First-principles data

TlAlPo₂ (I4/mcm, #140) (ε_biax = +4.5% in the (001) plane, all other strains zero) was studied in hybrid DFT (HSE06), where its mean distance to the nearest neighbour equals 2.938 Å, its shortest distance from Tl to its first shell of neighbours equals 3.496 Å and its longest distance from Tl to its first shell of neighbours equals 3.855 Å.
MnFeCo4Ga2 (R3m) (+1.2% biaxial strain in the (11-20) plane) was studied in DFT (PBEsol), where its density of states within about 0.4 eV of the Fermi level equals 0.591 states/eV per atom, its spin polarisation near the Fermi level equals 25.78 %, its largest spin moment on one atom equals 2.816 μB, its energy relative to the unstrained cell equals 4.058 meV/atom and its mean in-plane stress, positive in tension equals 4.656 GPa.